Calculations on the [Ga(C10H8N2)(H2O)4]3+ cation in aqueous media (octahedral, singlet, ligand bound by 2 ring N; ligand, in any protonation state: 2,2′-bipyridine) with B3LYP-D4/C-PCM with no outer waters yield an oxygen–hydrogen bond length for the most positive hydrogen of 0.974 Å, a zero-point energy correction of 691.9 kJ mol⁻¹ and a gallium coordination number (CN) of 6. With HSE06 on r²SCAN geometries, we obtain for an O atom (bonded to 1 Ga and 2 Zn; 3.04 Å from the defect) at interstitial H (charge -1; as H on metal; nearest metals Zn at 1.6 Å, Zn at 1.7 Å, Zn at 2.5 Å, Zn at 3.0 Å and Ga at 3.0 Å) in amorphous Ga-Zn oxide (Ga:Zn = 1:5) (remark: such values missed their lab check; a learned potential made the glass; usually not the lowest form at this charge; includes a lasting rearrangement of the glass) a ¹⁷O C_Q of 4.53 MHz. With harmonic transition-state theory on optB88-vdW//rev-vdW-DF2, we obtain for SiH3CH3* → CH3* + SiH3* on tetragonal MoSi2(112) (Si-terminated) with 4.0 N(CH3)2/nm² preadsorbed (1.24 nm² of surface per periodic cell) (remark: the same calculation in rev-vdW-DF2 missed its lab check on clean surfaces' barriers; the barrier may be too low, as DFT didn't follow the whole path) a log10 of the forward rate constant in s⁻¹ at 200 °C of -6.8, a log10 of the forward rate constant in s⁻¹ at 300 °C of -3.3, a log10 of the forward rate constant in s⁻¹ at 400 °C of -0.9 and a log₁₀ of the reaction probability per gas-surface collision at 300 °C, without blocking by the layer of -15.1. With r²SCAN+rVV10, we obtain for the reaction Ge-O + NH3 → Ge-NH2 + H-O of one molecule with one Ge-O bond in GeO2 in non-crystalline form (scission of a representative 1.77 Å bond, with 4 O around the attacked germanium and 2 Ge subtending 113° at the leaving oxygen) (remark: a learned potential made the glass; other bonds change too) a zero-point energy correction to the pre-reaction complex energy (relative to the free gas and the empty glass) of 0.14 eV. With r²SCAN+rVV10, we obtain for Cs single atom + V_S(top) + V_S(bottom), nearest pair, in free-standing 1T-HfS2 monolayer (remark: not checked against measurements) a barrier to cross the sheet from its landing position of 3.84 eV. Calculations on the Cu-Zr pair (Cu(i)–Zr(Hf)) in monoclinic HfO2 (charge 0, spin 1/2, about C1 symmetry, nucleus: O with 3 Hf at 2.12 to 2.22 Å and 1 Zr at 2.32 Å, 2.32 Å from the atom with the most spin) with r²SCAN on HSE06 geometries (remark: this charge is never the stable one; in a test radical the isotropic part was over 25% off the all-electron value) yield a ¹⁷O A_iso of -14.7 MHz and an axial component of the ¹⁷O hyperfine tensor, (A∥ − A_iso)/2 of -6.86 MHz. With HSE06 ΔSCF on r²SCAN+rVV10 geometries, we obtain for a Mo atom (bonded to 5 Cl, and to O of the surface) of intact adsorbed MoCl5 on SiO2(101) (α-cristobalite, single SiOH: 4.9 nm⁻²) (adsorption density 0.61 nm⁻²) (remark: its lab check passed, but had no case like this; its calibration, in a metal, may not carry over; about the mean of a spin-split line; less sure for a transition metal in a compound) a binding energy Eb of the molybdenum 3d5/2 level with respect to the vacuum level of the surface without adsorbates (calibrated to one measured line) of 239.01 eV. With PBEsol ΔSCF on r²SCAN geometries, we obtain for the O-Al pair (O(C)–Al(Si)) in 4H-SiC (4H polytype, charge +1, on the Si site with 4 C at 1.88 to 1.89 Å and the C site with 4 Si at 1.88 to 1.90 Å, atom: O with 3 Si at 1.95 to 1.97 Å and 1 Al at 2.07 Å, part of the defect) (remark: such values missed their lab check) an O 1s core-level shift with respect to O_C in the +2 charge state of -0.38 eV. Calculations on an O atom (bonded to 2 In and 1 Ga; 3.75 Å from the defect) at interstitial H (charge -1; as H on metal; nearest metals In at 2.0 Å, In at 2.1 Å, In at 2.1 Å, In at 2.4 Å and In at 4.0 Å) in amorphous In-Ga mixed oxide with a molar In-to-Ga ratio of 3:1 with DFT-r2SCAN (remark: not checked against measurements; a learned potential made the glass; usually not the lowest form at this charge; without the cell's charged background, about 0.2 eV higher per unit of positive charge; with the core hole its sign may differ) yield an initial-state chemical shift of the O 1s binding energy from its mean in the defect-free film of -0.26 eV and a defect-induced initial-state shift in the O 1s binding energy of the same atom of -0.10 eV. With rev-vdW-DF2, we obtain for a PtSe2 monolayer on a polar CuBiP2S6 monolayer (PtSe2 on the polar layer's Cu-bearing face, √3×√3 on 1×1 cells twisted by 30°, polar layer strained to fit with its dipole pointing at the interface) (remark: not checked against measurements) an electrostatic potential step ΔV (upper minus lower vacuum) of 0.307 V. Calculations on the reaction EtCpH* → (EtCp)* + H* on Si-terminated NiSi2(111) precovered with 13.0 Si per nm² (1.15 nm² cell, EtCpH: 1-ethylcyclopentadiene) with harmonic transition-state theory on optB88-vdW//rev-vdW-DF2 (remark: the same calculation in rev-vdW-DF2 missed its lab check on clean surfaces' barriers; the surface itself rearranges; the layer rearranges into a higher form than its reference, and a lower one may exist; the barrier may be too high, as the path starts above the reactants' lowest state) yield a log10 of the site-normalized backward rate constant in s⁻¹ at unit coverages, 300 °C of 4.2. Calculations on SiH3N(CH3)2 adsorbed on Ni/Si-terminated NiSi(111) precovered with 2.6 PF3 per nm² (1.16 nm² cell) with r²SCAN+rVV10//rev-vdW-DF2 (remark: the same calculation in rev-vdW-DF2 missed its lab check on clean surfaces; the layer rearranges into a higher form than its reference, and a lower one may exist; an adsorbed state may be short-lived) yield an energy of adsorption (negative = exothermic) of -1.42 eV. With r²SCAN with HSE06 band edges, we obtain for a Ce dopant on a Si site (Ce(Si)) in ordered Ge0.25Si0.75 (space group P-4m2, #115) (ordered alloy, Wyckoff position 2g with 2 Si and 2 Ge neighbors at an average distance of 2.38 Å) (remark: this method missed its lab check) a highest thermodynamically stable charge state of 1 e and a lowest stable charge state q of -1 e. Calculations on an O atom (neighbours Ga at 1.81 Å (which has 4 O), Ga at 1.84 Å (4 O), Ga at 1.95 Å (4 O)) in amorphous Ga2O3 (defect-free, quenched sample 7) with HSE06 ΔSCF on r²SCAN geometries (remark: not checked against measurements; a learned potential made the glass) yield an O 1s chemical shift in binding energy, referenced to the average of all O sites in the defect-free film of 0.71 eV. Calculations on the reaction Si-O + HBr → Si-Br + H-O of one molecule with one Si-O bond in non-crystalline silicon oxycarbide containing 9 atom % C but no H (simulation cell Si42C10O64) (attack at the Si of one SiO3C1 unit, 1.68 Å bond picked for low saddle-point energy, leaving O shared by 2 Si with a bridging angle of 125°) with PBE0-D3(BJ) on r²SCAN+rVV10 geometries (remark: barely checked against measurements; the glass is a bond-switching model; probably about 0.2 eV too low, to judge by coupled cluster on molecules) yield a relative TS energy ΔETS (w.r.t. the gas-phase reactant and guest-free glass) of 0.10 eV and an E_act with respect to the molecule's most favorable state next to the bond of 0.65 eV. Calculations on a Na dopant on an Al site (Na(Al)) in corundum (Al2O3) (charge 0, spin 1, about C1 symmetry, nucleus: Al with 6 O at 1.78 to 2.03 Å, 1.96 Å from the atom with the most spin, mean of 2 alike) with DD-PBE0 on HSE06 geometries yield a ²⁷Al quadrupolar coupling constant of 4.78 MHz and a spin density integrated over the atom's Voronoi cell of -0.007 electrons. With DFT-r2SCAN, we obtain for C bound to the Ta vacancy in TaN (space group P-62m, #189) (the lowest of the inequivalent Ta sites, C next to 1 N, host N displaced off the lattice sites, including the vacancy's formation, C taken from diamond, removed Ta referred to the pure element) (remark: not checked against measurements; a site further from the vacancy may bind it more) an energy of solution ΔE_sol (ZPE not included) of 5.91 eV. With rev-vdW-DF2, we obtain for an ordered monolayer of the thiol C11H24OS (R-SH → RS* + ½ H2, R = 11-hydroxyundecyl) on bare Rh(111) substrate (areal density 4.02 nm⁻², 1-molecule supercell) (remark: this kind of calculation missed its lab check; such tilts were far too large) a tilt angle of the tails relative to the surface normal of 46 °. Calculations on Mg on Mo's site in free-standing monolayer 2H-MoSe2 with dielectric-dependent range-separated hybrid r²SCAN yield an equilibrium charge state at midgap of -1 e, a q_max (stable charge states) of 1 e and a minimum stable defect charge q_min of -2 e. Calculations on an In atom (bonded to 6 O; to 5 O without the defect; 3.58 Å from the defect) at an O vacancy holding two H (charge 0; as two H on metals; the missing O was bonded to 3 In and 1 Zn; nearest metals In at 1.7 Å, Zn at 2.3 Å, In at 2.4 Å, In at 2.7 Å and In at 3.6 Å) in amorphous In-Zn mixed oxide with a molar In-to-Zn ratio of 1:3 with LAK on r²SCAN geometries (remark: such values missed their lab check, which had only other elements; a learned potential made the glass; the sign means little, as η is near 1) yield a ¹¹⁵In NMR quadrupolar coupling parameter C_Q of 226 MHz. Calculations on the P-P pair (P(Si)–P(Si)) in Si2N2O (space group Cmc21, #36) (charge -1, spin 1/2, about C1 symmetry, nucleus: P with 1 O at 1.62 Å and 1 N at 1.73 Å, part of the defect and with the most spin) with DFT-HSE06 (remark: this charge is never the stable one; the isotropic part lacks core polarization) yield an A_iso(³¹P) of 217 MHz and a dipolar ³¹P hyperfine coupling T (A∥ = A_iso + 2T) of 295 MHz. Calculations on the F-F pair (F(O)–F(O)) in zircon-type ZrSiO4 (charge +1, spin 1/2, about C2 symmetry, nucleus: O with 1 Si at 1.61 Å and 2 Zr at 2.14 to 2.20 Å, 2.14 Å from the atom with the most spin, mean of 2 alike) with PBEsol on HSE06 geometries (remark: this charge is never the stable one) yield a ¹⁷O A_iso of 6.84 MHz, an axial component of the ¹⁷O hyperfine tensor, (A∥ − A_iso)/2 of -2.08 MHz and a spin density integrated over the atom's Voronoi cell of 0.040 electrons. Calculations on Zn(C2H5)2 on Mo(110) with 3.6 preadsorbed N(CH3)2 per nm² (1.12 nm² of surface per periodic cell) with rev-vdW-DF2 (remark: the layer rearranges into a higher form than its reference, and a lower one may exist; an adsorbed state may be short-lived) yield a net QTAIM charge on the adsorbate of -0.48 e, a work-function difference between the surface with and without the adsorbate of 0.30 eV and an upper end of the adsorbate's harmonic vibrational spectrum of 3004 cm^-1. With rev-vdW-DF2, we obtain for the reaction Ir(C2H4)2(acac)* → Ir(C2H4)(acac)* + C2H4* on Ir(111) precovered with 23.0 B per nm² (1.61 nm² cell, acac: acetylacetonate) (remark: the layer has a lower arrangement that the search missed; the search may have missed a lower arrangement of the layer; DFT didn't follow the whole path) a stretched Ir-C bond length in the TS geometry (bond breaking) of 2.31 Å, a TS imaginary mode frequency with a frozen slab (absolute value) of 69 cm^-1, a q_Bader(ads) at the TS of -1.32 e and a zero-point energy contribution to the forward activation barrier of -0.02 eV. Calculations on a Pca2_1 Hf0.5Zr0.5O2(111) ferroelectric capacitor with Pt(111) electrodes under short-circuit boundary conditions (6 cation planes thick, ordered alloy, fcc Pt strained to fit the film, abrupt single-domain model, polarization counted from cubic fluorite, with 1 O removed for each outermost cation at its top interface, polarized toward the top interface) with r²SCAN+rVV10 (remark: the same calculation in HSE06 missed its lab check; an electrode reconstructed; the film became polar in the plane at an interface) yield an n-type SBH (polarization away from the interface) of 2.18 eV, an electron barrier height for polarization directed toward the interface of 1.20 eV, a hole Schottky barrier height with polarization pointing away from the interface of 2.37 eV and a hole barrier height for polarization directed toward the interface of 3.35 eV. Calculations on the ligand transfer Cl* + HI → I* + HCl, which hands I to a top Cu atom (originally bonded to 3 Cl) on CuCl(110) (1.60 nm² cell) with HSE06-D3(BJ)//r²SCAN+rVV10 (remark: r2SCAN+rVV10 missed its lab check on barriers; a lower path may exist; the whole slab distorted, so it may not be the real surface) yield an Ea from the adsorbed state of 0.37 eV, a TS energy relative to separated reactants of -0.19 eV and a reverse activation barrier relative to the adsorbed products of 0.03 eV. Calculations on a perovskite BaTiO3/BaZrO3 (110) superlattice (3 and 1 cation planes in turn, stress-free, space group Pmm2, pseudocubic axes a ≤ b) with r²SCAN+rVV10 (remark: not checked against measurements) yield a mean Ti polar displacement ⟨ua⟩ of 0.000 Å, an average polar displacement of Ti along b of 0.000 Å and an average Ti polar off-centering along c of 0.196 Å. Calculations on an IrAl(110)/Pca2_1-ZrO2(001)/IrAl(110) heterostructure under short-circuit boundary conditions (8 cation planes thick, CsCl-type IrAl strained to fit the film, abrupt single-domain model, polarization counted from cubic fluorite, polarized from bottom to top, with one O moved from the film's outermost layer into the electrode at the bottom interface, one per 80 Å², neutral cell, planes counted from the interface that the polarization points away from) with r²SCAN+rVV10 (remark: not checked against measurements; an electrode reconstructed) yield an average Bader charge of the cations in cation plane 1 of 2.51 e, an average Bader charge of the cations in cation plane 2 of 2.67 e, an average Bader charge of the cations in cation plane 3 of 2.68 e, an average Bader charge of the cations in cation plane 4 of 2.68 e, an average Bader charge of the cations in cation plane 5 of 2.68 e and an average Bader charge of the cations in cation plane 6 of 2.68 e. Calculations on the H-Zr pair (H(i)–Zr(Sc)) in cubic Sc2O3 (space group Ia-3, #206) (charge-state-specific ground-state geometry) with DD-r²SCAN (remark: the pair may not be bound; not checked against measurements) yield a relaxation volume of the defect with charge -2, electron chemical potential at the VBM of 10.0 Å3, a V_rel (q = -2, EF = CBM) of 7.4 Å3, a min. slope of formation energy vs. (001) biaxial tensile strain across orientational variants of the defect, q = -2, EF = VBM of -139 meV/%, a (dE_f/dε_∥)_max over orientations, (001) biaxial strain, tension positive, q = -2, EF = E_VBM of -129 meV/%, a strain derivative of the defect formation energy for uniaxial stress along [110] (tensile strain positive), charge state -2, EF at the VBM, minimum over defect orientations of -72 meV/% and an upper limit over orientations of the formation energy vs. tensile strain slope, uniaxial stress along [110], charge -2, Fermi energy at the valence band edge of -26 meV/%. Calculations on a Ga dopant on a Ge site (Ga(Ge)) in ordered GeSe0.75S0.25 (space group P-1, #2) (at the 2i position of the ordered alloy, a site surrounded by 1 S and 2 Se atoms at 2.53 Å on average) with DD-RSH-CAM (remark: a charge may not be stable; unreliable, as a larger cell changes the relaxation energy greatly; this method missed its lab check on levels) yield a structural relaxation energy after a defect of charge 0 captures an electron of 0.36 eV and a mean energy of the phonons coupled to electron capture by a center of charge 0 of 22 meV. Calculations on the etch step (*N)2(*NH)SiF + HF(g) + HF(g) → (*N)(*NH)SiF2 + *NH + HF(g) (HF breaking the Si-N back bond (to *N), with a second HF as the proton's relay) on amorphous Si3N4 with surface concentrations [F] = 4.3 nm⁻² and [NH] = 4.3 nm⁻² (at the silicon atom that originally has one 1.59 Å Si-F bond and 1.69, 1.80 and 1.84 Å Si-N bonds, losing the 1.80 Å bond, 1.16 nm² per cell) with r²SCAN+rVV10 (remark: a ligand bridges two atoms, which the equation doesn't show; its edge-sharing tetrahedra may be unusually reactive; one patch of a glass that a learned potential made; one site of one small amorphous model; the surface is metastable, as it has a lower form) yield a product Si-F bond length (new bond) of 1.64 Å and a product N-H bond length (new bond) of 1.02 Å. With r²SCAN ΔSCF on r²SCAN+rVV10 geometries, we obtain for a Br atom (bonded to 3 Cu of the surface; one of 2 alike) of reacted GaBr3 (split into BrGa (on Cu) and 2 × Br (on Cu)) on adsorbate-free Cu(111) (adsorption density 1.14 nm⁻²) (remark: not checked against measurements; other products may be lower) a Br 3d5/2 BE shift (after adding the work function of the surface without adsorbates, reference: Br attached to Ga in GaBr3 vapor) of -2.83 eV, a Br 3d5/2 BE shift, initial-state part (adsorbate-free surface WF added, reference: Br bonded to Ga in gas-phase GaBr3) of 0.02 eV and an electronic relaxation part of the work-function-corrected bromine 3d5/2 XPS shift vs. Br attached to Ga in GaBr3 vapour (Φ of the adsorbate-free surface added) of -2.85 eV.